{"formula": "amorphous HfO2 on amorphous Al2O3", "case": "Hf atom (bonded to 6 O at 2.05 to 2.26 Å; 2.6 Å from the defect's centre; 3.4 Å into the amorphous HfO2 from the interface) at an O vacancy (charge 0; 5.1 Å into the amorphous HfO2 from the interface) in a stack", "xc": "PBEsol ΔSCF on HSE06 geometries", "remark": "atoms' shifts narrowly missed their lab check; one small model of the interface; the frozen core made Hf's shifts 21% too large in test molecules", "Hf 4f chemical shift relative to the same atom in the absence of the defect [eV]": -0.58, "Hf 4f ΔBE, initial-state part (with defect minus without, same atom) [eV]": -0.19, "final-state contribution to the Hf 4f core-level shift relative to the same atom without the defect [eV]": -0.39}
{"formula": "amorphous InGa3Zn2O8 with an amorphous HfO2 overlayer", "case": "Hf atom (bonded to 6 O at 2.04 to 2.22 Å; 5.2 Å from the defect's centre; at the interface) at an O vacancy with added N (charge +4; spin moment 1 μB; at the interface) in a stack", "xc": "r²SCAN ΔSCF on HSE06 geometries", "remark": "atoms' shifts narrowly missed their lab check; one small model of the interface; the mean of any spin-split line; includes a wider rearrangement of the stack; atoms move off their sites; the frozen core made Hf's shifts 21% too large in test molecules", "Hf 4f chemical shift from the average binding energy in the bulk-like region of the amorphous HfO2 in the absence of the defect [eV]": 0.43}
{"formula": "Si(001)–HfO2 interface", "case": "Hf atom (bonded to 5 O at 1.96 to 2.17 Å and 1 Si at 3.08 Å; 1.9 Å from the defect's centre; 2.1 Å into the amorphous HfO2 from the interface) at an O vacancy (charge 0; 1.0 Å into the amorphous HfO2 from the interface) in a stack", "xc": "PBEsol ΔSCF on HSE06 geometries", "remark": "atoms' shifts narrowly missed their lab check; one small model of the interface; a final state kept from drawing electrons into an empty level; the frozen core made Hf's shifts 21% too large in test molecules", "Hf 4f chemical shift from the average binding energy in the bulk-like region of the amorphous HfO2 in the absence of the defect [eV]": -0.09, "Hf 4f initial-state shift with respect to the average binding energy in the interior of the amorphous HfO2 without the defect [eV]": 0.25, "core-hole relaxation contribution to the Hf 4f chemical shift vs. the defect-free a-HfO2 interior average [eV]": -0.34}
{"formula": "amorphous SiO2 with an amorphous HfO2 overlayer", "case": "Hf atom (bonded to 6 O at 1.98 to 2.13 Å; 3.5 Å from the defect's centre; 3.4 Å into the amorphous HfO2 from the interface) at interstitial H (charge +1; 5.8 Å into the amorphous HfO2 from the interface) in a stack", "xc": "PBEsol ΔSCF on HSE06 geometries", "remark": "atoms' shifts narrowly missed their lab check; one small model of the interface; the frozen core made Hf's shifts 21% too large in test molecules", "Hf 4f chemical shift from the average binding energy in the bulk-like region of the amorphous HfO2 in the absence of the defect [eV]": 0.00, "Hf 4f initial-state shift with respect to the average binding energy in the interior of the amorphous HfO2 without the defect [eV]": -0.08, "core-hole relaxation contribution to the Hf 4f chemical shift vs. the defect-free a-HfO2 interior average [eV]": 0.08}
{"formula": "amorphous InGaZn4O7 with an amorphous HfO2 overlayer", "case": "Hf atom (bonded to 5 O at 1.98 to 2.11 Å; 3.2 Å from the defect's centre; 1.0 Å into the amorphous HfO2 from the interface) at an O vacancy with added 2 H (charge +2; 1.4 Å into the amorphous InGaZn4O7 from the interface) in a stack", "xc": "PBEsol ΔSCF on HSE06 geometries", "remark": "atoms' shifts narrowly missed their lab check; one small model of the interface; includes a wider rearrangement of the stack; atoms move off their sites; the frozen core made Hf's shifts 21% too large in test molecules", "Hf 4f chemical shift relative to the same atom in the absence of the defect [eV]": 0.03, "Hf 4f ΔBE, initial-state part (with defect minus without, same atom) [eV]": -0.01, "final-state contribution to the Hf 4f core-level shift relative to the same atom without the defect [eV]": 0.04}
{"formula": "HfO2/SiO2 on Si(110)", "case": "Hf atom (bonded to 5 O at 1.98 to 2.15 Å; 2.0 Å from the defect's centre; 0.2 Å into the amorphous SiO2 from the SiO2/HfO2 interface nearest the channel's upper face) at an O vacancy (charge 0; 1.5 Å into the amorphous HfO2 from the SiO2/HfO2 interface nearest the channel's upper face) in a stack", "xc": "r²SCAN ΔSCF on HSE06 geometries", "remark": "atoms' shifts narrowly missed their lab check; one small model of the interface; a final state kept from drawing electrons into an empty level; the frozen core made Hf's shifts 21% too large in test molecules; includes this model's interface dipole", "Hf 4f chemical shift from the average binding energy in the bulk-like region of the amorphous HfO2 in the absence of the defect [eV]": -0.01}
{"formula": "monolayer WSe2 capped with amorphous HfO2", "case": "Hf atom (bonded to 5 O at 2.03 to 2.13 Å; 2.0 Å from the defect's centre; 2.3 Å into the amorphous HfO2 from the interface) at an O vacancy (charge 0; 1.5 Å into the amorphous HfO2 from the interface) in a stack", "xc": "HSE06 ΔSCF on HSE06+D3(BJ) geometries", "remark": "atoms' shifts narrowly missed their lab check; one small model of the interface; the frozen core made Hf's shifts 21% too large in test molecules", "Hf 4f chemical shift from the average binding energy in the bulk-like region of the amorphous HfO2 in the absence of the defect [eV]": -0.86}
{"formula": "ordered Hf0.5Zr0.5O2", "sg": "Pc, No. 7", "case": "substitutional C on the O site next to substitutional Ta on the Hf site, polar orthorhombic phase, Hf and Zr in alternate (001) planes, charge -1, on the O site with 2 Hf at 2.12 to 2.24 Å and 2 Zr at 2.15 to 2.26 Å, atom: Hf with 6 O at 2.12 to 2.27 Å and 1 C at 2.22 Å, 2.2 Å from the defect", "xc": "r²SCAN ΔSCF", "remark": "such values missed their lab check, which had only other elements; the frozen core may make Hf's shifts 10 to 20% too large", "Hf 4f core-level shift relative to the perfect crystal [eV]": -0.68, "Hf 4f BE shift due to initial-state effects, relative to the perfect lattice [eV]": -0.46, "ΔEB(Hf 4f) due to final-state effects (vs. the pristine host) [eV]": -0.22}
{"formula": "amorphous In3GaZn2O8 with an amorphous HfO2 overlayer", "case": "Hf atom (bonded to 5 O at 1.99 to 2.18 Å and 1 Zn at 3.06 Å; 2.0 Å from the defect's centre; at the interface) at an O vacancy (charge 0; 0.1 Å into the amorphous HfO2 from the interface) in a stack", "xc": "r²SCAN ΔSCF on HSE06 geometries", "remark": "atoms' shifts narrowly missed their lab check; one small model of the interface; the frozen core made Hf's shifts 21% too large in test molecules", "Hf 4f chemical shift from the average binding energy in the bulk-like region of the amorphous HfO2 in the absence of the defect [eV]": -0.36}
{"formula": "m-ZrO2", "case": "substitutional Ca on the Zr site next to substitutional Hf on the Zr site, charge -2, atom: Hf with 7 O at 2.07 to 2.23 Å, part of the defect", "xc": "HSE06 ΔSCF on r²SCAN geometries", "remark": "such values missed their lab check, which had only other elements; the frozen core may make Hf's shifts 10 to 20% too large", "Hf 4f core-level shift with respect to Hf_Zr in the 0 charge state [eV]": -0.35}
{"formula": "Ti3AlC(001)/m-HfO2(001)/Ti3AlC(001) stack", "case": "Hf atom (bonded to 4 O at 1.96 to 2.47 Å, 1 Cl at 2.95 Å, 1 Al at 2.99 Å and 1 Ti at 3.24 Å; bonded to the added Cl; 2.6 Å into the monoclinic HfO2(001) from the electrode's outer plane) at Cl on O's site (2.2 Å into the monoclinic HfO2(001) from the electrode's outer plane) in a stack", "xc": "PBEsol ΔSCF on r²SCAN geometries", "remark": "atoms' shifts narrowly missed their lab check; one small model of the interface; the stack's own moments are left out; without the defect, a final state screened by an electron from the metal, up to 1 eV under the poorly screened one; a final state screened by an electron from the metal, up to 1 eV under the poorly screened one; the frozen core made Hf's shifts 21% too large in test molecules", "Hf 4f chemical shift relative to the same atom in the absence of the defect [eV]": -0.11, "Hf 4f ΔBE, initial-state part (with defect minus without, same atom) [eV]": -0.01, "final-state contribution to the Hf 4f core-level shift relative to the same atom without the defect [eV]": -0.10}
{"formula": "orthorhombic Hf0.5Zr0.5O2(100) film on an amorphous SiO2 substrate", "case": "Hf atom (bonded to 7 O at 2.07 to 2.25 Å; 5.8 Å from the defect's centre; 3.7 Å into the orthorhombic Hf0.5Zr0.5O2 from the interface) at interstitial H (charge +1; 3.9 Å into the orthorhombic Hf0.5Zr0.5O2 from the interface) in a stack", "xc": "r²SCAN ΔSCF on HSE06 geometries", "remark": "atoms' shifts narrowly missed their lab check; one small model of the interface; the alloy is an ordered stand-in; the frozen core made Hf's shifts 21% too large in test molecules", "Hf 4f chemical shift relative to the same atom in the absence of the defect [eV]": 0.12}
{"formula": "beta-Ga2O3", "sg": "C2/m, No. 12", "case": "substitutional Al on the Ga site next to substitutional Hf on the Ga site, charge +1, on the Ga site with 6 O at 1.94 to 2.07 Å, atom: Hf with 6 O at 2.01 to 2.16 Å, part of the defect", "xc": "PBEsol ΔSCF on r²SCAN geometries", "remark": "such values missed their lab check, which had only other elements; the frozen core may make Hf's shifts 10 to 20% too large", "Hf 4f core-level shift with respect to Hf_Ga in the +1 charge state [eV]": 0.03}
{"formula": "amorphous HfO2 on monolayer WS2", "case": "Hf atom (bonded to 6 O at 1.95 to 2.68 Å; 2.5 Å from the defect's centre; 2.5 Å into the amorphous HfO2 from the interface) at an O vacancy (charge +2; 1.1 Å into the amorphous HfO2 from the interface) in a stack", "xc": "PBEsol ΔSCF on HSE06+D3(BJ) geometries", "remark": "atoms' shifts narrowly missed their lab check; one small model of the interface; atoms move off their sites; the defect has rebonded away from its first site; the frozen core made Hf's shifts 21% too large in test molecules", "Hf 4f chemical shift relative to the same atom in the absence of the defect [eV]": 0.84, "Hf 4f ΔBE, initial-state part (with defect minus without, same atom) [eV]": 0.89, "final-state contribution to the Hf 4f core-level shift relative to the same atom without the defect [eV]": -0.05}
{"formula": "monoclinic HfO2", "case": "substitutional N on the O site next to substitutional Zr on the Hf site, charge -1, on the O site with 4 Hf at 2.14 to 2.25 Å, atom: Hf with 6 O at 2.06 to 2.26 Å and 1 N at 2.12 Å, 2.1 Å from the defect", "xc": "HSE06 ΔSCF on r²SCAN geometries", "remark": "such values missed their lab check, which had only other elements; the frozen core may make Hf's shifts 10 to 20% too large", "Hf 4f core-level shift relative to the perfect crystal [eV]": -0.66}
{"formula": "Pt(111)-electrode/monoclinic HfO2(010)/Pt(111)-electrode structure", "case": "Hf atom (bonded to 5 O at 1.99 to 2.22 Å, 1 H at 2.31 Å and 1 Pt at 3.00 Å; bonded to the added H; 3.0 Å into the monoclinic HfO2(010) from the electrode's outer plane) at H on O's site (1.7 Å into the monoclinic HfO2(010) from the electrode's outer plane) in a stack", "xc": "r²SCAN ΔSCF", "remark": "atoms' shifts narrowly missed their lab check; one small model of the interface; the frozen core made Hf's shifts 21% too large in test molecules", "Hf 4f chemical shift relative to the same atom in the absence of the defect [eV]": 0.20}
{"formula": "Mo(110)-electrode/monoclinic HfO2(010)/Mo(110)-electrode structure", "case": "Hf atom (bonded to 6 O at 2.08 to 2.38 Å; 3.9 Å from the defect's centre; 2.8 Å into the monoclinic HfO2(010) from the electrode's outer plane) at H on O's site (1.8 Å into the monoclinic HfO2(010) from the electrode's outer plane) in a stack", "xc": "LAK ΔSCF on r²SCAN geometries", "remark": "atoms' shifts narrowly missed their lab check; one small model of the interface; atoms move off their sites; without the defect, a final state screened by an electron from the metal, up to 1 eV under the poorly screened one; a final state screened by an electron from the metal, up to 1 eV under the poorly screened one; the frozen core made Hf's shifts 21% too large in test molecules", "Hf 4f chemical shift relative to the same atom in the absence of the defect [eV]": -0.49}
{"formula": "amorphous InGaZnO4 with an amorphous HfO2 overlayer", "case": "Hf atom (bonded to 5 O at 1.98 to 2.17 Å and 1 F at 2.72 Å; bonded to the added F; 0.9 Å into the amorphous HfO2 from the interface) at an O vacancy with added F (charge +1; 0.9 Å into the amorphous InGaZnO4 from the interface) in a stack", "xc": "r²SCAN ΔSCF on HSE06 geometries", "remark": "atoms' shifts narrowly missed their lab check; one small model of the interface; includes a wider rearrangement of the stack; the frozen core made Hf's shifts 21% too large in test molecules", "Hf 4f chemical shift from the average binding energy in the bulk-like region of the amorphous HfO2 in the absence of the defect [eV]": 0.21}